Simulation summary

With r2SCAN+rVV10, we obtain for Cs4Mg3Cl10 (space group I4/mmm) (anion: Cl) a hydrolysis energy (forming HCl) of 0.25 eV per H₂O.